Calculated properties

| formula | space group | case | functional | result |
|---|---|---|---|---|
| ScHfAu4 | C2/m | (010) surface, 8.8 Å film | optB88-vdW | calculated bandgap energy 0.00 eV |
| monoclinic ordered Ge0.25Si0.75 | No. 6 | Bi_Ge center (next to 3 Ge and 1 Si), 1 in every 8 substituted | DFT-r2SCAN | a-axis lattice constant 6.763 Å; unit-cell edge length b 3.900 Å; lattice parameter c 12.86 Å; mean dopant–neighbour distance over the 4 closest atoms 2.655 Å; relative variation of the volume per atom 2.152 % |
| TiIr2Cu | P4/mmm | - | DFT-HSE06 | DOS within ~0.4 eV of E_F 0.608 states/eV per atom |
| orthorhombic C3 Ca3 Cl2 | No. 63 | - | DFT-r2SCAN | a-axis lattice constant 3.835 Å; unit-cell edge length b 13.40 Å; lattice parameter c 11.51 Å |
| cubic In2 Pt1 | No. 225 | Ta_Pt center, 1 in every 8 substituted | DFT-PBEsol | DOS within ~0.4 eV of E_F 0.461 states/eV per atom |
| rhombohedral O6 Sc3 V1 | No. 146 | - | DFT-HSE06 | maximum spin magnetic moment on a single atom 1.841 μB |
| Mn4Co8GaSi3 | R-3m | - | DFT-PBEsol | a-axis lattice constant 3.943 Å; lattice parameter c 38.65 Å |
| kesterite CZTS | - | Ca_Zn center, 1 in every 4 substituted | r²SCANh | calculated largest gap near E_F 1.187 eV; calculated electronic gap between occupied and empty levels 1.187 eV |